{"compound": "Pb2STe", "system": "sheet", "method": "r2SCAN meta-GGA", "remark": "doubtful", "electron affinity χ [eV]": 2.93}
{"compound": "monoclinic rubidium metaphosphate", "space_group": "P2_1/c, monoclinic", "system": "(001) face, thickness t = 12.0 Å", "method": "DFT (PBEsol)", "electron affinity χ [eV]": 1.19}
{"compound": "tetragonal BrCl2RbSr", "space_group": "P4/mbm, tetragonal", "system": "(101) face, thickness t = 9.4 Å", "method": "HSE06 hybrid DFT", "electron affinity χ [eV]": 2.07}
{"compound": "rhombohedral silver gold selenide Ag3AuSe2", "space_group": "R32, rhombohedral", "system": "(10-10) face, thickness t = 4.2 Å", "method": "MS-B86bl", "electron affinity χ [eV]": 3.69}
{"compound": "orthorhombic cesium mercury gallium telluride CsHg2GaTe4", "space_group": "I222, orthorhombic", "system": "(001) face, thickness t = 9.4 Å", "method": "HSEsol", "electron affinity χ [eV]": 3.45}
{"compound": "Pb2SnSeTe2", "space_group": "P3m1", "system": "(11-20) surface, 11.1 Å film", "method": "HISS+SOC", "electron affinity χ [eV]": 4.09}
{"compound": "rhombohedral Se2Te", "space_group": "R-3m, rhombohedral", "system": "freestanding sheet, layer count 1", "method": "rev-vdW-DF2", "electron affinity χ [eV]": 5.27}
{"compound": "monoclinic yttrium molybdenum nitride YMoN3", "space_group": "P2_1/m, monoclinic", "system": "(010) face, thickness t = 7.3 Å", "method": "TASK", "electron affinity χ [eV]": 2.19}
{"compound": "francium thallium chloride FrTlCl3", "system": "slab cut parallel to the (110) plane, ca. 8 Å thick", "method": "HSEsol", "electron affinity χ [eV]": 4.27}
{"compound": "hexagonal potassium copper telluride KCuTe", "space_group": "P6_3/mmc, hexagonal", "system": "(11-20) face, thickness t = 6.6 Å", "method": "DFT-LDA", "electron affinity χ [eV]": 2.66}
{"compound": "monoclinic ordered MoSe1.5Te0.5", "space_group": "P2/m, monoclinic", "system": "freestanding sheet, thickness of 3 layers", "method": "DFT-LDA", "remark": "doubtful", "electron affinity χ [eV]": 4.49}
{"compound": "orthorhombic sodium nickel oxide", "space_group": "Pmmn, orthorhombic", "system": "(100) face, thickness t = 4.2 Å", "method": "HSE12", "remark": "doubtful: this k-mesh is coarse for a metal", "electron affinity χ [eV]": 3.17}
{"compound": "orthorhombic cesium rubidium telluride CsRbTe3", "space_group": "Cmc2_1, orthorhombic", "system": "(110) face, thickness t = 20.5 Å", "method": "HSE12", "electron affinity χ [eV]": 2.84}
{"compound": "SnGe4S3Te2", "space_group": "R3m", "system": "(11-20) surface, 8.1 Å film", "method": "DFT (PBEsol)", "electron affinity χ [eV]": 4.07}
{"compound": "monoclinic rubidium tin trichloride", "space_group": "P2_1/m, monoclinic", "system": "(100) face, thickness t = 5.5 Å", "method": "DFT (PBEsol)", "electron affinity χ [eV]": 3.07}
{"compound": "In4AlGa3S6Se2", "system": "sheet", "method": "HSE06@PBE", "electron affinity χ [eV]": 3.89}
{"compound": "hexagonal BaCdOS", "space_group": "P6_3mc, hexagonal", "system": "(11-20) face, thickness t = 6.3 Å", "method": "r2SCAN meta-GGA", "electron affinity χ [eV]": 2.33}
{"compound": "trigonal magnesium copper arsenide MgCuAs", "space_group": "P3m1, trigonal", "system": "(11-20) face, thickness t = 6.2 Å", "method": "HSE12s", "electron affinity χ [eV]": 4.42}
{"compound": "tetragonal magnesium mercury zinc telluride MgHg2Zn2Te5", "space_group": "I-4m2, tetragonal", "system": "(100) face, thickness t = 4.5 Å", "method": "DFT (PBEsol)", "electron affinity χ [eV]": 3.64}
{"compound": "trigonal intermetallic CsNa2Bi", "space_group": "P-3m1, trigonal", "system": "(10-11) face, thickness t = 8.9 Å", "method": "HSE06 hybrid DFT", "electron affinity χ [eV]": 2.37}
{"compound": "monoclinic BrCsHgI2", "space_group": "P2_1/m, monoclinic", "system": "(110) face, thickness t = 10.2 Å", "method": "r2SCAN meta-GGA", "electron affinity χ [eV]": 3.85}
{"compound": "tetragonal yttrium silver selenide YAgSe2", "space_group": "P-42_1m, tetragonal", "system": "(001) face, thickness t = 4.3 Å", "method": "DFT (PBEsol)", "electron affinity χ [eV]": 3.60}
{"compound": "HfSSe9Sn4", "system": "freestanding sheet", "method": "MGGAC", "electron affinity χ [eV]": 5.54}
{"compound": "trigonal ordered Sc0.5In0.5N", "space_group": "P3m1, trigonal", "system": "(11-20) face, thickness t = 5.3 Å", "method": "HSE06 hybrid DFT", "electron affinity χ [eV]": 3.19}